Formula  Case  Theory  Remark  Result
interfacial Cl in the Cu(111)/N-TaN(0001) coincidence interface (N-terminated TaN, WC structure type)  Γ = 1/0.66 atoms/nm², 4:3 interface supercell, twisted by 30°, TaN lattice strained -0.6% and -0.6%  DFT (r2SCAN)  not checked against measurements; an idealized interface, with no sites tried inside the TaN; the fracture surfaces are metastable; the host has moments that may be an artifact  surface segregation energy, substitutional solute in bulk Cu to the Cu fracture surface, negative if bound -3.81 eV
grain-boundary P in fcc Cu, S11 (113)[1-10] symmetric tilt boundary  area per solute atom of 0.85 nm²  DFT (r2SCAN)  not checked against measurements  surface binding energy of the solute relative to a substitutional site in bulk Cu, negative for binding, at the most stable site on either fracture surface -1.38 eV
Mn segregated to the coincidence interface between Cu(111) and N-terminated wurtzite AlN(000-1)  Γ = 1/0.72 atoms/nm², 13:9 interface supercell, twisted by 13.9°, AlN lattice strained -2.2% and -2.2%  DFT (r2SCAN)  not checked against measurements; an idealized interface, with no sites tried inside the AlN; the fracture surfaces are metastable; the conductor would break within itself first; includes a transfer of charge that parted faces wouldn't have  solute segregation energy to the free AlN fracture surface relative to a substitutional site in bulk Cu (negative if bound) -2.90 eV
Co segregant at the N-terminated Cu(111)/TiN(111) coincidence interface  Γ = 1/0.66 atoms/nm², 4:3 interface supercell, twisted by 30°, TiN lattice strained -2.4% and -2.4%  DFT (r2SCAN)  not checked against measurements; an idealized interface, with no sites tried inside the TiN  surface segregation energy, substitutional solute in bulk Cu to the Cu fracture surface, negative if bound 0.01 eV